First-principles data

PBEsol gives W3MoO12 (space group P4/mmm) a ΔE$_{f}$ of -2.1 eV per atom.

rev-vdW-DF2 predicts that SnPbSi$_{6}$ (space group No. 111) has a ΔE$_{f}$ of 0.2 eV per atom.

LDA predicts that Ti$_{3}$Hf$_{2}$C$_{2}$N$_{3}$ (space group No. 44) (remark: doubtful: it includes the strain energy of another functional's geometry) has a ΔE$_{f}$ of -1.6 eV per atom.

LAK gives Mg$_{3}$ZnF$_{8}$ (space group No. 12) (remark: doubtful: it includes the strain energy of another functional's geometry) a ΔE$_{f}$ of -3.7 eV per atom.

r2SCAN gives NbZr$_{2}$TiSi$_{4}$ (space group No. 6) (remark: doubtful: it includes the strain energy of another functional's geometry) a ΔE$_{f}$ of -0.8 eV per atom.

PBEsol predicts that Cu$_{6}$SeTe$_{5}$ (space group No. 8) has a ΔE$_{f}$ of 0.0 eV per atom.

WC predicts that GeHfO$_{4}$ (space group No. 65) has a ΔE$_{f}$ of -2.6 eV per atom.

PBEsol predicts that a sheet of AsSbSeTe$_{2}$ has a ΔE$_{f}$ of -0.1 eV per atom.

r²SCAN+D3(BJ) gives Sb3As5O12 (space group P1) (remark: doubtful: it includes the strain energy of another functional's geometry) a ΔE$_{f}$ of -1.4 eV per atom.

LDA gives high quartz (SiO$_{2}$) a ΔE$_{f}$ of -3.1 eV per atom. Experimentally, SiO2 (low-quartz, P3121) has a formation enthalpy of -910.6 kJ/mol (298 K).

PET-OMat-S (machine-learned potential) predicts that K$_{3}$RbNa$_{4}$Se$_{4}$ (space group No. 215) has a ΔE$_{f}$ of -1.0 eV per atom.

MACE-MPA-0 (machine-learned potential) gives rhombohedral ordered HgS0.25Se0.25Te0.5 (space group R3m) a ΔE$_{f}$ of -0.2 eV per atom.